Relaxed structures from a DFT study of CoH(PF3)4 adsorbed on Si-terminated CoSi2(111) precovered with 6.1 Co per nm²

They can include metastable forms and reference structures, such as a clean host or a free molecule. Learned potentials proposed many of the starting structures, and made any amorphous part.

A slab (Co58F12HP4Si96), relaxed in rev-vdW-DF2 with the first 72 atoms held:
171
Lattice="13.1029 0 0 -6.5515 11.3475 0 0 0 30" pbc="T T F"
Si 4.368 0 6
Si 10.919 0 6
Si 1.092 1.891 6
Si 7.643 1.891 6
Si -2.184 3.783 6
Si 4.368 3.783 6
Si 1.092 5.674 6
Si 7.643 5.674 6
Si -2.184 7.565 6
Si 4.368 7.565 6
Si -5.46 9.456 6
Si 1.092 9.456 6
Co 2.184 0 6.772
Co 8.735 0 6.772
Co -1.092 1.891 6.772
Co 5.46 1.891 6.772
Co 2.184 3.783 6.772
Co 8.735 3.783 6.772
Co -1.092 5.674 6.772
Co 5.459 5.674 6.772
Co -4.368 7.565 6.772
Co 2.184 7.565 6.772
Co -1.092 9.456 6.772
Co 5.459 9.456 6.772
Si 0 0 7.544
Si 6.551 0 7.544
Si 3.276 1.891 7.544
Si 9.827 1.891 7.544
Si 0 3.783 7.544
Si 6.551 3.783 7.544
Si -3.276 5.674 7.544
Si 3.276 5.674 7.544
Si 0 7.565 7.544
Si 6.551 7.565 7.544
Si -3.276 9.456 7.544
Si 3.276 9.456 7.544
Si 2.184 0 9.088
Si 8.735 0 9.088
Si -1.092 1.891 9.088
Si 5.46 1.891 9.088
Si 2.184 3.783 9.088
Si 8.735 3.783 9.088
Si -1.092 5.674 9.088
Si 5.459 5.674 9.088
Si -4.368 7.565 9.088
Si 2.184 7.565 9.088
Si -1.092 9.456 9.088
Si 5.459 9.456 9.088
Co 0 0 9.861
Co 6.551 0 9.861
Co 3.276 1.891 9.861
Co 9.827 1.891 9.861
Co 0 3.783 9.861
Co 6.551 3.783 9.861
Co -3.276 5.674 9.861
Co 3.276 5.674 9.861
Co 0 7.565 9.861
Co 6.551 7.565 9.861
Co -3.276 9.456 9.861
Co 3.276 9.456 9.861
Si 4.368 0 10.633
Si 10.919 0 10.633
Si 1.092 1.891 10.633
Si 7.643 1.891 10.633
Si -2.184 3.783 10.633
Si 4.368 3.783 10.633
Si 1.092 5.674 10.633
Si 7.643 5.674 10.633
Si -2.184 7.565 10.633
Si 4.368 7.565 10.633
Si -5.46 9.456 10.633
Si 1.092 9.456 10.633
Si 3.27 1.873 12.179
Si 9.825 1.879 12.181
Si -0.014 3.764 12.182
Si 6.548 3.772 12.17
Si 9.818 5.645 12.181
Si 3.278 5.673 12.176
Si -0.009 7.555 12.163
Si 6.531 7.553 12.183
Si 3.275 9.435 12.184
Si -3.288 9.452 12.177
Si -0.015 11.333 12.184
Si 6.544 11.329 12.173
Co 1.086 1.864 12.949
Co 7.635 1.891 12.947
Co 4.374 3.777 12.928
Co 1.089 5.674 12.924
Co 7.629 5.66 12.949
Co -2.196 7.552 12.922
Co 1.089 9.437 12.942
Co 4.375 11.334 12.945
Co 10.91 3.761 12.972
Co 4.36 7.558 12.986
Co 7.628 9.45 12.954
Co -2.2 11.339 12.968
Si 2.179 3.787 13.709
Si -1.094 5.659 13.722
Si 8.736 7.555 13.737
Si -1.097 9.45 13.726
Si 2.179 11.328 13.723
Si 5.445 1.875 13.753
Si 12.005 1.892 13.769
Si 8.743 3.78 13.764
Si 5.443 5.685 13.772
Si 2.19 7.554 13.771
Si 5.446 9.431 13.787
Si -4.364 11.333 13.775
Si 7.656 1.849 15.178
Si 1.116 1.918 15.183
Si 4.342 3.772 15.156
Si 1.099 5.663 15.175
Si 7.637 5.687 15.189
Si -2.211 7.548 15.162
Si 1.117 9.433 15.216
Si 7.642 9.406 15.192
Si 4.347 11.327 15.177
Si 10.898 3.762 15.288
Si 4.351 7.541 15.326
Si -2.215 11.329 15.277
Co 2.17 3.802 16
Co -1.105 5.674 16.02
Co -1.087 9.416 16.027
Co 2.164 11.3 16.034
Co 5.439 1.88 16.081
Co 12.009 1.876 16.109
Co 8.716 3.76 16.104
Co 5.435 5.644 16.106
Co -4.332 7.542 16.058
Co 2.159 7.538 16.123
Co 5.452 9.436 16.125
Co -4.38 11.321 16.126
Si -0.019 3.771 16.745
Si -0.038 11.312 16.684
Si 3.294 1.819 16.861
Si 9.838 1.912 16.857
Si -3.24 5.615 16.859
Si 6.517 7.533 16.851
Si 3.245 9.393 16.934
Si -3.234 9.468 16.893
Si 0.031 7.562 16.963
Si 6.483 3.772 17.198
Si 6.55 11.33 17.217
Co 1.108 1.903 17.406
Co 7.635 1.877 17.411
Co 4.237 3.813 17.351
Co 7.673 5.661 17.41
Si 3.401 5.962 17.372
Co 7.672 9.404 17.415
Co 4.328 11.328 17.387
Co 1.062 5.613 17.508
Co -2.142 7.553 17.485
Co 1.036 9.512 17.68
F 3.966 6.693 18.737
H -1.395 8.113 18.83
P 0.058 5.238 19.284
F 7.676 0.894 19.386
F -1.367 4.495 19.386
Co -0.008 7.367 19.376
P 0.652 10.658 19.379
F -0.864 10.967 19.733
F 2.954 8.559 20.349
F 0.693 4.403 20.486
F -2.84 6.872 20.633
P 1.723 7.618 20.612
P -1.401 7.448 20.902
F 1.135 10.458 20.876
F 2.52 6.321 21
F -1.824 8.832 21.519
F 1.405 8.08 22.091
F -1.113 6.677 22.244

A slab (Co58F12HP4Si96), relaxed in rev-vdW-DF2 with the first 72 atoms held:
171
Lattice="13.1029 0 0 -6.5515 11.3475 0 0 0 30" pbc="T T F"
Si 4.368 0 6
Si 10.919 0 6
Si 1.092 1.891 6
Si 7.643 1.891 6
Si -2.184 3.783 6
Si 4.368 3.783 6
Si 1.092 5.674 6
Si 7.643 5.674 6
Si -2.184 7.565 6
Si 4.368 7.565 6
Si -5.46 9.456 6
Si 1.092 9.456 6
Co 2.184 0 6.772
Co 8.735 0 6.772
Co -1.092 1.891 6.772
Co 5.46 1.891 6.772
Co 2.184 3.783 6.772
Co 8.735 3.783 6.772
Co -1.092 5.674 6.772
Co 5.459 5.674 6.772
Co -4.368 7.565 6.772
Co 2.184 7.565 6.772
Co -1.092 9.456 6.772
Co 5.459 9.456 6.772
Si 0 0 7.544
Si 6.551 0 7.544
Si 3.276 1.891 7.544
Si 9.827 1.891 7.544
Si 0 3.783 7.544
Si 6.551 3.783 7.544
Si -3.276 5.674 7.544
Si 3.276 5.674 7.544
Si 0 7.565 7.544
Si 6.551 7.565 7.544
Si -3.276 9.456 7.544
Si 3.276 9.456 7.544
Si 2.184 0 9.088
Si 8.735 0 9.088
Si -1.092 1.891 9.088
Si 5.46 1.891 9.088
Si 2.184 3.783 9.088
Si 8.735 3.783 9.088
Si -1.092 5.674 9.088
Si 5.459 5.674 9.088
Si -4.368 7.565 9.088
Si 2.184 7.565 9.088
Si -1.092 9.456 9.088
Si 5.459 9.456 9.088
Co 0 0 9.861
Co 6.551 0 9.861
Co 3.276 1.891 9.861
Co 9.827 1.891 9.861
Co 0 3.783 9.861
Co 6.551 3.783 9.861
Co -3.276 5.674 9.861
Co 3.276 5.674 9.861
Co 0 7.565 9.861
Co 6.551 7.565 9.861
Co -3.276 9.456 9.861
Co 3.276 9.456 9.861
Si 4.368 0 10.633
Si 10.919 0 10.633
Si 1.092 1.891 10.633
Si 7.643 1.891 10.633
Si -2.184 3.783 10.633
Si 4.368 3.783 10.633
Si 1.092 5.674 10.633
Si 7.643 5.674 10.633
Si -2.184 7.565 10.633
Si 4.368 7.565 10.633
Si -5.46 9.456 10.633
Si 1.092 9.456 10.633
Si 3.271 1.869 12.182
Si 9.824 1.884 12.178
Si -0.019 3.765 12.18
Si 6.543 3.767 12.168
Si 3.274 5.667 12.18
Si 9.822 5.65 12.181
Si -0.008 7.548 12.17
Si 6.534 7.549 12.18
Si 3.272 9.434 12.181
Si -3.281 9.45 12.178
Si -0.017 11.334 12.179
Si 6.543 11.332 12.168
Co 1.078 1.866 12.944
Co 7.632 1.89 12.939
Co 4.373 3.77 12.943
Co 7.629 5.65 12.941
Co 1.081 5.668 12.933
Co -2.18 7.553 12.938
Co 1.078 9.434 12.938
Co 7.63 9.454 12.939
Co 4.373 11.336 12.941
Co 10.91 3.77 12.977
Co 4.362 7.554 12.977
Co -2.191 11.335 12.976
Si 2.176 3.776 13.716
Si 8.729 7.555 13.715
Si 2.179 11.338 13.715
Si 5.449 1.87 13.765
Si 11.999 1.894 13.769
Si 8.743 3.773 13.769
Si -1.099 5.654 13.759
Si 5.447 5.677 13.768
Si 2.189 7.552 13.761
Si 5.448 9.436 13.766
Si -1.104 9.459 13.765
Si -4.359 11.337 13.767
Si 1.093 1.902 15.179
Si 7.648 1.853 15.172
Si 4.332 3.771 15.178
Si 1.092 5.642 15.18
Si 7.644 5.68 15.175
Si -2.216 7.552 15.17
Si 7.646 9.418 15.172
Si 1.093 9.463 15.171
Si 4.336 11.334 15.174
Si 10.913 3.766 15.294
Si 4.359 7.548 15.294
Si -2.192 11.332 15.291
Co 2.166 3.78 16.02
Co 8.727 7.548 16.016
Co 2.175 11.329 16.016
Co 5.454 1.881 16.106
Co 12.004 1.871 16.114
Co 8.721 3.765 16.115
Co -1.082 5.666 16.095
Co 5.45 5.652 16.113
Co 2.157 7.535 16.099
Co -1.102 9.439 16.109
Co 5.453 9.443 16.111
Co -4.384 11.329 16.109
Si 3.288 1.838 16.82
Si -0.05 3.777 16.843
Si 9.845 5.618 16.834
Si 3.278 5.701 16.847
Si 3.288 9.396 16.835
Si 9.845 1.919 16.861
Si 6.494 7.547 16.855
Si -3.257 9.485 16.864
Si -0.058 11.33 16.858
Si 0.004 7.527 17.127
Si 6.542 3.767 17.201
Si 6.541 11.331 17.199
Co 7.655 1.841 17.398
Co 1.103 1.91 17.41
Co 4.318 3.769 17.408
Co 7.657 5.692 17.402
Co -2.223 7.549 17.395
Co 7.657 9.407 17.398
Co 1.1 9.466 17.397
Co 4.318 11.33 17.401
Co 1.112 5.61 17.514
H 1.039 5.716 19.201
F -1.671 4.434 19.777
F 3.509 7.431 19.786
F 1.506 2.533 19.883
F 3.575 3.734 19.883
F -1.743 6.801 20.065
F 1.492 8.673 20.07
P 2.153 3.802 20.61
P -0.958 5.544 20.643
P 2.188 7.365 20.648
Co 1.118 5.584 20.838
F 2.602 3.028 21.918
F -1.835 5.369 21.95
F 2.773 8.036 21.958
P 1.123 5.568 22.932
F 0.438 4.374 23.694
F 2.497 5.569 23.699
F 0.432 6.756 23.699

A slab (Co58F12HP4Si96), relaxed in rev-vdW-DF2 with the first 72 atoms held:
171
Lattice="13.1029 0 0 -6.5515 11.3475 0 0 0 30" pbc="T T F"
Si 4.368 0 6
Si 10.919 0 6
Si 1.092 1.891 6
Si 7.643 1.891 6
Si -2.184 3.783 6
Si 4.368 3.783 6
Si 1.092 5.674 6
Si 7.643 5.674 6
Si -2.184 7.565 6
Si 4.368 7.565 6
Si -5.46 9.456 6
Si 1.092 9.456 6
Co 2.184 0 6.772
Co 8.735 0 6.772
Co -1.092 1.891 6.772
Co 5.46 1.891 6.772
Co 2.184 3.783 6.772
Co 8.735 3.783 6.772
Co -1.092 5.674 6.772
Co 5.459 5.674 6.772
Co -4.368 7.565 6.772
Co 2.184 7.565 6.772
Co -1.092 9.456 6.772
Co 5.459 9.456 6.772
Si 0 0 7.544
Si 6.551 0 7.544
Si 3.276 1.891 7.544
Si 9.827 1.891 7.544
Si 0 3.783 7.544
Si 6.551 3.783 7.544
Si -3.276 5.674 7.544
Si 3.276 5.674 7.544
Si 0 7.565 7.544
Si 6.551 7.565 7.544
Si -3.276 9.456 7.544
Si 3.276 9.456 7.544
Si 2.184 0 9.088
Si 8.735 0 9.088
Si -1.092 1.891 9.088
Si 5.46 1.891 9.088
Si 2.184 3.783 9.088
Si 8.735 3.783 9.088
Si -1.092 5.674 9.088
Si 5.459 5.674 9.088
Si -4.368 7.565 9.088
Si 2.184 7.565 9.088
Si -1.092 9.456 9.088
Si 5.459 9.456 9.088
Co 0 0 9.861
Co 6.551 0 9.861
Co 3.276 1.891 9.861
Co 9.827 1.891 9.861
Co 0 3.783 9.861
Co 6.551 3.783 9.861
Co -3.276 5.674 9.861
Co 3.276 5.674 9.861
Co 0 7.565 9.861
Co 6.551 7.565 9.861
Co -3.276 9.456 9.861
Co 3.276 9.456 9.861
Si 4.368 0 10.633
Si 10.919 0 10.633
Si 1.092 1.891 10.633
Si 7.643 1.891 10.633
Si -2.184 3.783 10.633
Si 4.368 3.783 10.633
Si 1.092 5.674 10.633
Si 7.643 5.674 10.633
Si -2.184 7.565 10.633
Si 4.368 7.565 10.633
Si -5.46 9.456 10.633
Si 1.092 9.456 10.633
Si 3.277 1.866 12.181
Si 9.827 1.887 12.18
Si -0.015 3.767 12.178
Si 6.545 3.769 12.167
Si 3.282 5.664 12.175
Si 9.817 5.651 12.181
Si -0.008 7.549 12.163
Si 6.521 7.548 12.184
Si 3.274 9.432 12.182
Si -3.288 9.454 12.181
Si -0.013 11.332 12.184
Si 6.543 11.332 12.168
Co 1.083 1.863 12.937
Co 7.636 1.896 12.938
Co 4.38 3.768 12.941
Co 1.095 5.664 12.929
Co 7.622 5.651 12.944
Co -2.193 7.559 12.936
Co 1.088 9.436 12.944
Co 7.619 9.451 12.942
Co 4.376 11.337 12.936
Co 10.912 3.771 12.98
Co 4.349 7.551 12.994
Co -2.187 11.333 12.98
Si 2.184 3.772 13.712
Si -1.097 5.666 13.729
Si 8.727 7.554 13.719
Si -1.093 9.446 13.749
Si 2.182 11.338 13.707
Si 5.453 1.868 13.764
Si 12.002 1.898 13.764
Si 8.747 3.783 13.773
Si 5.439 5.679 13.78
Si 2.174 7.555 13.774
Si 5.436 9.432 13.773
Si -4.356 11.329 13.761
Si 1.105 1.882 15.165
Si 7.653 1.876 15.168
Si 4.342 3.767 15.173
Si 1.098 5.625 15.167
Si 7.626 5.681 15.179
Si -2.233 7.542 15.191
Si 7.632 9.415 15.174
Si 1.109 9.471 15.201
Si 4.352 11.345 15.169
Si -2.178 3.808 15.299
Si 4.303 7.546 15.318
Si -2.174 11.301 15.294
Co 2.179 3.761 16.009
Co -1.066 5.738 16.041
Co 8.723 7.545 16.019
Co 2.178 11.337 15.997
Co 5.451 1.873 16.105
Co 12.003 1.89 16.106
Co 8.737 3.781 16.122
Co 5.415 5.667 16.129
Co 2.06 7.55 16.136
Co -1.041 9.363 16.075
Co 5.435 9.433 16.115
Co -4.361 11.31 16.102
Si -0.019 3.769 16.782
Si 3.257 9.395 16.827
Si -3.243 9.456 16.809
Si -0.044 11.324 16.776
Si 3.302 1.811 16.861
Si 9.858 1.943 16.871
Si -3.249 5.646 16.858
Si 3.248 5.712 16.897
Si 6.482 7.549 16.863
Si 6.533 3.76 17.164
Si 6.525 11.322 17.16
Co 7.668 1.833 17.388
Co 1.114 1.882 17.383
Co 4.301 3.763 17.398
Co 7.646 5.692 17.399
Co 7.658 9.403 17.398
Co 4.289 11.332 17.389
Co 1.037 5.606 17.496
Co -2.247 7.555 17.534
Si -0.026 7.598 17.565
Co 1.115 9.56 17.592
H -2.182 6.724 18.95
P 0.004 5.491 19.354
F 0.967 9.728 19.404
F -1.886 10.5 19.418
F -1.085 4.283 19.471
Co -1.075 7.318 19.98
F -3.709 9.121 20.155
P -2.125 9.155 20.206
F 0.954 4.937 20.528
F 2.132 7.733 20.614
F 9.548 5.624 20.979
P 0.654 7.939 21.105
P -2.218 6.321 21.448
F -2.007 9.785 21.649
F 0.759 9.297 21.876
F -1.596 5.113 22.236
F 0.772 7.025 22.399
F -2.806 7.109 22.684

A slab (Co58F12HP4Si96), relaxed in rev-vdW-DF2 with the first 72 atoms held:
171
Lattice="13.1029 0 0 -6.5515 11.3475 0 0 0 30" pbc="T T F"
Si 4.368 0 6
Si 10.919 0 6
Si 1.092 1.891 6
Si 7.643 1.891 6
Si -2.184 3.783 6
Si 4.368 3.783 6
Si 1.092 5.674 6
Si 7.643 5.674 6
Si -2.184 7.565 6
Si 4.368 7.565 6
Si -5.46 9.456 6
Si 1.092 9.456 6
Co 2.184 0 6.772
Co 8.735 0 6.772
Co -1.092 1.891 6.772
Co 5.46 1.891 6.772
Co 2.184 3.783 6.772
Co 8.735 3.783 6.772
Co -1.092 5.674 6.772
Co 5.459 5.674 6.772
Co -4.368 7.565 6.772
Co 2.184 7.565 6.772
Co -1.092 9.456 6.772
Co 5.459 9.456 6.772
Si 0 0 7.544
Si 6.551 0 7.544
Si 3.276 1.891 7.544
Si 9.827 1.891 7.544
Si 0 3.783 7.544
Si 6.551 3.783 7.544
Si -3.276 5.674 7.544
Si 3.276 5.674 7.544
Si 0 7.565 7.544
Si 6.551 7.565 7.544
Si -3.276 9.456 7.544
Si 3.276 9.456 7.544
Si 2.184 0 9.088
Si 8.735 0 9.088
Si -1.092 1.891 9.088
Si 5.46 1.891 9.088
Si 2.184 3.783 9.088
Si 8.735 3.783 9.088
Si -1.092 5.674 9.088
Si 5.459 5.674 9.088
Si -4.368 7.565 9.088
Si 2.184 7.565 9.088
Si -1.092 9.456 9.088
Si 5.459 9.456 9.088
Co 0 0 9.861
Co 6.551 0 9.861
Co 3.276 1.891 9.861
Co 9.827 1.891 9.861
Co 0 3.783 9.861
Co 6.551 3.783 9.861
Co -3.276 5.674 9.861
Co 3.276 5.674 9.861
Co 0 7.565 9.861
Co 6.551 7.565 9.861
Co -3.276 9.456 9.861
Co 3.276 9.456 9.861
Si 4.368 0 10.633
Si 10.919 0 10.633
Si 1.092 1.891 10.633
Si 7.643 1.891 10.633
Si -2.184 3.783 10.633
Si 4.368 3.783 10.633
Si 1.092 5.674 10.633
Si 7.643 5.674 10.633
Si -2.184 7.565 10.633
Si 4.368 7.565 10.633
Si -5.46 9.456 10.633
Si 1.092 9.456 10.633
Si 3.271 1.867 12.181
Si 9.822 1.883 12.179
Si -0.019 3.764 12.182
Si 6.543 3.767 12.169
Si 3.273 5.666 12.181
Si 9.822 5.651 12.179
Si -0.009 7.548 12.171
Si 6.535 7.55 12.18
Si 3.271 9.434 12.18
Si -3.281 9.451 12.178
Si -0.018 11.334 12.18
Si 6.541 11.331 12.169
Co 1.079 1.864 12.942
Co 7.631 1.89 12.942
Co 4.373 3.767 12.942
Co 1.08 5.668 12.935
Co 7.631 5.65 12.941
Co -2.182 7.554 12.937
Co 1.078 9.435 12.937
Co 7.63 9.454 12.942
Co 4.371 11.334 12.94
Co 10.909 3.769 12.976
Co 4.362 7.555 12.975
Co -2.191 11.335 12.977
Si 2.176 3.775 13.714
Si 8.729 7.555 13.717
Si 2.178 11.338 13.717
Si 5.448 1.869 13.769
Si 11.998 1.893 13.764
Si 8.742 3.773 13.77
Si -1.101 5.654 13.757
Si 5.447 5.676 13.764
Si 2.188 7.553 13.759
Si 5.448 9.436 13.767
Si -1.105 9.46 13.765
Si -4.358 11.337 13.771
Si 1.093 1.896 15.177
Si 7.647 1.852 15.175
Si 4.335 3.766 15.176
Si 1.091 5.644 15.186
Si 7.647 5.681 15.175
Si -2.22 7.555 15.168
Si 7.645 9.418 15.175
Si 1.091 9.466 15.169
Si 4.333 11.331 15.173
Si 10.907 3.765 15.291
Si 4.361 7.552 15.291
Si -2.194 11.335 15.294
Co 2.166 3.777 16.015
Co 8.727 7.547 16.02
Co 2.174 11.327 16.019
Co 5.449 1.881 16.113
Co 12.002 1.868 16.103
Co 8.722 3.766 16.117
Co -1.087 5.666 16.091
Co 5.452 5.651 16.103
Co 2.158 7.538 16.095
Co -1.103 9.441 16.107
Co 5.449 9.442 16.113
Co -4.383 11.332 16.116
Si -0.042 3.781 16.797
Si 3.268 5.694 16.802
Si 3.289 1.835 16.863
Si 9.845 1.919 16.863
Si 9.848 5.614 16.858
Si 6.491 7.547 16.857
Si 3.289 9.39 16.859
Si -3.258 9.484 16.865
Si -0.057 11.33 16.858
Si 0.01 7.514 17.102
Si 6.539 3.769 17.191
Si 6.54 11.333 17.187
Co 7.654 1.844 17.4
Co 1.102 1.916 17.408
Co 4.312 3.772 17.408
Co 7.654 5.692 17.402
Co -2.217 7.547 17.391
Co 7.654 9.408 17.4
Co 1.098 9.46 17.394
Co 4.318 11.332 17.401
Co 1.113 5.604 17.539
H 0.941 5.885 19.203
F -1.327 3.796 19.724
F 3.897 6.767 19.742
F 0.715 2.552 19.913
F 3.918 4.374 19.905
F -1.371 7.544 20.211
F 0.703 8.718 20.203
P 0.02 3.845 20.547
P 3.161 5.627 20.552
Co 1.095 5.61 20.832
P 0.071 7.419 20.862
F -0.526 3.108 21.841
F 4.071 5.704 21.848
F -0.293 8.074 22.256
P 1.201 5.412 22.913
F 1.909 4.152 23.536
F -0.136 5.358 23.74
F 1.935 6.525 23.746
